{"compound": "amorphous Hf56Ti44 oxide", "method": "r2SCAN+rVV10", "remark": "a learned potential made the glass", "average Hf Born effective charge Z* [e]": 5.22, "average O Born effective charge Z* [e]": -2.55, "average Ti Born effective charge Z* [e]": 4.87}
{"compound": "glassy Te-S-Sb-Ge (21 at.% S, 17 at.% Sb and 15 at.% Ge, balance Te)", "method": "r2SCAN+rVV10", "remark": "a learned potential made the glass", "average Ge Born effective charge Z* [e]": 2.50, "average S Born effective charge Z* [e]": -2.21, "average Sb Born effective charge Z* [e]": 3.39, "average Te Born effective charge Z* [e]": -1.06}
{"compound": "glassy aluminum phosphorus boron silicon oxide (Al0.61P0.17B0.14Si0.08O1.71)", "method": "r2SCAN+rVV10", "remark": "a learned potential made the glass", "average Al Born effective charge Z* [e]": 2.81, "average B Born effective charge Z* [e]": 2.19, "average O Born effective charge Z* [e]": -1.68, "average P Born effective charge Z* [e]": 3.53, "average Si Born effective charge Z* [e]": 3.13}
{"compound": "glassy aluminum zirconium silicon hafnium oxide (Al0.46Zr0.3Si0.15Hf0.09O1.77)", "method": "r2SCAN+rVV10", "remark": "a learned potential made the glass", "average Al Born effective charge Z* [e]": 2.93, "average Hf Born effective charge Z* [e]": 4.82, "average O Born effective charge Z* [e]": -2.10, "average Si Born effective charge Z* [e]": 3.39, "average Zr Born effective charge Z* [e]": 4.76}
{"compound": "amorphous Ga50Zn27In23 oxide", "method": "r2SCAN+rVV10", "remark": "a learned potential made the glass", "average Ga Born effective charge Z* [e]": 2.91, "average In Born effective charge Z* [e]": 3.24, "average O Born effective charge Z* [e]": -2.04, "average Zn Born effective charge Z* [e]": 2.14}
{"compound": "amorphous Zn36Mg27Sn22In15 oxide", "method": "r2SCAN+rVV10", "remark": "a learned potential made the glass", "average In Born effective charge Z* [e]": 3.16, "average Mg Born effective charge Z* [e]": 2.07, "average O Born effective charge Z* [e]": -2.04, "average Sn Born effective charge Z* [e]": 3.84, "average Zn Born effective charge Z* [e]": 2.10}
{"compound": "glassy S-Te-Ge (35 at.% Te and 21 at.% Ge, balance S)", "method": "r2SCAN+rVV10", "remark": "a learned potential made the glass; the alloy has partly unmixed", "average Ge Born effective charge Z* [e]": 2.75, "average S Born effective charge Z* [e]": -1.50, "average Te Born effective charge Z* [e]": 0.22}
{"compound": "glassy Te-Sb (39 at.% Sb, balance Te)", "method": "r2SCAN+rVV10", "remark": "a learned potential made the glass", "average Sb Born effective charge Z* [e]": 3.44, "average Te Born effective charge Z* [e]": -2.22}
{"compound": "glassy tin zinc gallium oxide (Sn0.41Zn0.39Ga0.2O1.51)", "method": "r2SCAN+rVV10", "remark": "a learned potential made the glass", "average Ga Born effective charge Z* [e]": 3.01, "average O Born effective charge Z* [e]": -2.05, "average Sn Born effective charge Z* [e]": 4.00, "average Zn Born effective charge Z* [e]": 2.18}
{"compound": "amorphous Hf90Ge5Te5 oxide", "method": "r2SCAN+rVV10", "remark": "a learned potential made the glass", "average Ge Born effective charge Z* [e]": 3.70, "average Hf Born effective charge Z* [e]": 5.01, "average O Born effective charge Z* [e]": -2.47, "average Te Born effective charge Z* [e]": 4.64}
{"compound": "amorphous Ge22Sb5Te49Se24", "method": "r2SCAN+rVV10", "remark": "a learned potential made the glass", "average Ge Born effective charge Z* [e]": 2.29, "average Sb Born effective charge Z* [e]": 3.13, "average Se Born effective charge Z* [e]": -1.64, "average Te Born effective charge Z* [e]": -0.55}
{"compound": "glassy silicon yttrium oxide (Si0.7Y0.3O1.85)", "method": "r2SCAN+rVV10", "remark": "a learned potential made the glass", "average O Born effective charge Z* [e]": -1.81, "average Si Born effective charge Z* [e]": 3.25, "average Y Born effective charge Z* [e]": 3.64}
{"compound": "glassy Si20Al18.5O49.2N12.3", "method": "r2SCAN+rVV10", "remark": "a learned potential made the glass", "average Al Born effective charge Z* [e]": 2.74, "average N Born effective charge Z* [e]": -2.09, "average O Born effective charge Z* [e]": -1.79, "average Si Born effective charge Z* [e]": 3.14}
{"compound": "glassy indium gallium magnesium zinc oxide (In0.49Ga0.32Mg0.12Zn0.07O1.405)", "method": "r2SCAN+rVV10", "remark": "a learned potential made the glass", "average Ga Born effective charge Z* [e]": 2.90, "average In Born effective charge Z* [e]": 3.22, "average Mg Born effective charge Z* [e]": 2.08, "average O Born effective charge Z* [e]": -2.07, "average Zn Born effective charge Z* [e]": 2.16}
{"compound": "amorphous Ta61Bi39 oxide", "method": "r2SCAN+rVV10", "remark": "a learned potential made the glass", "average Bi Born effective charge Z* [e]": 4.39, "average O Born effective charge Z* [e]": -2.58, "average Ta Born effective charge Z* [e]": 6.14}
{"compound": "amorphous Al57Si36Y7 oxide", "method": "r2SCAN+rVV10", "remark": "a learned potential made the glass", "average Al Born effective charge Z* [e]": 2.75, "average O Born effective charge Z* [e]": -1.76, "average Si Born effective charge Z* [e]": 3.18, "average Y Born effective charge Z* [e]": 3.54}
{"compound": "glassy hafnium zirconium aluminum oxide (Hf0.67Zr0.25Al0.08O1.96)", "method": "r2SCAN+rVV10", "remark": "a learned potential made the glass", "average Al Born effective charge Z* [e]": 3.02, "average Hf Born effective charge Z* [e]": 5.00, "average O Born effective charge Z* [e]": -2.48, "average Zr Born effective charge Z* [e]": 5.05}
{"compound": "glassy ITO (In:Sn = 55:45)", "method": "r2SCAN+rVV10", "remark": "a learned potential made the glass", "average In Born effective charge Z* [e]": 3.34, "average O Born effective charge Z* [e]": -2.12, "average Sn Born effective charge Z* [e]": 4.03}
{"compound": "glassy ZTO (Zn:Sn = 51:49)", "method": "r2SCAN+rVV10", "remark": "a learned potential made the glass", "average O Born effective charge Z* [e]": -2.07, "average Sn Born effective charge Z* [e]": 4.00, "average Zn Born effective charge Z* [e]": 2.19}
{"compound": "glassy lead zinc lanthanum tellurium oxide (Pb0.29Zn0.17La0.1Te0.44O1.49)", "method": "r2SCAN+rVV10", "remark": "a learned potential made the glass", "average La Born effective charge Z* [e]": 4.36, "average O Born effective charge Z* [e]": -2.20, "average Pb Born effective charge Z* [e]": 3.02, "average Te Born effective charge Z* [e]": 3.53, "average Zn Born effective charge Z* [e]": 2.26}
{"compound": "amorphous Sn42Mg30Zr20Zn8 oxide", "method": "r2SCAN+rVV10", "remark": "a learned potential made the glass", "average Mg Born effective charge Z* [e]": 2.14, "average O Born effective charge Z* [e]": -2.13, "average Sn Born effective charge Z* [e]": 3.97, "average Zn Born effective charge Z* [e]": 2.20, "average Zr Born effective charge Z* [e]": 4.85}
{"compound": "glassy Si35.3Ba5.3O26.8N32.7", "method": "r2SCAN+rVV10", "remark": "a learned potential made the glass", "average Ba Born effective charge Z* [e]": 2.71, "average N Born effective charge Z* [e]": -2.26, "average O Born effective charge Z* [e]": -1.93, "average Si Born effective charge Z* [e]": 3.15}
{"compound": "amorphous Mg45Hf31Zr24 oxide", "method": "r2SCAN+rVV10", "remark": "a learned potential made the glass", "average Hf Born effective charge Z* [e]": 4.71, "average Mg Born effective charge Z* [e]": 2.11, "average O Born effective charge Z* [e]": -2.32, "average Zr Born effective charge Z* [e]": 4.89}
{"compound": "glassy magnesium aluminum silicon oxide (Mg0.36Al0.33Si0.31O1.475)", "method": "r2SCAN+rVV10", "remark": "a learned potential made the glass", "average Al Born effective charge Z* [e]": 2.68, "average Mg Born effective charge Z* [e]": 2.05, "average O Born effective charge Z* [e]": -1.75, "average Si Born effective charge Z* [e]": 3.05}
{"compound": "glassy Se-S-Ge-Te (22 at.% S, 19 at.% Ge and 12 at.% Te, balance Se)", "method": "r2SCAN+rVV10", "remark": "a learned potential made the glass", "average Ge Born effective charge Z* [e]": 2.51, "average S Born effective charge Z* [e]": -1.20, "average Se Born effective charge Z* [e]": -0.62, "average Te Born effective charge Z* [e]": 0.67}
{"compound": "amorphous Si63Y25Al12 oxynitride with 23% N", "method": "r2SCAN+rVV10", "remark": "a learned potential made the glass", "average Al Born effective charge Z* [e]": 2.78, "average N Born effective charge Z* [e]": -2.24, "average O Born effective charge Z* [e]": -1.94, "average Si Born effective charge Z* [e]": 3.20, "average Y Born effective charge Z* [e]": 3.69}
{"compound": "glassy titanium tantalum oxide (Ti0.55Ta0.45O2.225)", "method": "r2SCAN+rVV10", "remark": "a learned potential made the glass", "average O Born effective charge Z* [e]": -2.59, "average Ta Born effective charge Z* [e]": 6.42, "average Ti Born effective charge Z* [e]": 5.21}
{"compound": "amorphous Ti88Sc12 oxide", "method": "r2SCAN+rVV10", "remark": "a learned potential made the glass", "average O Born effective charge Z* [e]": -2.64, "average Sc Born effective charge Z* [e]": 4.17, "average Ti Born effective charge Z* [e]": 5.24}
{"compound": "amorphous Si43C36H21 (ρ = 2.448 g/cm³)", "method": "r2SCAN+rVV10", "remark": "a learned potential made the glass", "average C Born effective charge Z* [e]": -2.59, "average H Born effective charge Z* [e]": -0.53, "average Si Born effective charge Z* [e]": 2.43}
{"compound": "glassy Se-As-S (8 at.% As and 5 at.% S, balance Se)", "method": "r2SCAN+rVV10", "remark": "a learned potential made the glass", "average As Born effective charge Z* [e]": 1.50, "average S Born effective charge Z* [e]": -0.43, "average Se Born effective charge Z* [e]": -0.11}
{"compound": "glassy zinc tin aluminum oxide (Zn0.61Sn0.32Al0.07O1.355)", "method": "r2SCAN+rVV10", "remark": "a learned potential made the glass", "average Al Born effective charge Z* [e]": 2.80, "average O Born effective charge Z* [e]": -2.04, "average Sn Born effective charge Z* [e]": 3.93, "average Zn Born effective charge Z* [e]": 2.16}
{"compound": "glassy Se-Ge-Sb (25 at.% Ge and 16 at.% Sb, balance Se)", "method": "r2SCAN+rVV10", "remark": "a learned potential made the glass", "average Ge Born effective charge Z* [e]": 2.37, "average Sb Born effective charge Z* [e]": 2.53, "average Se Born effective charge Z* [e]": -1.70}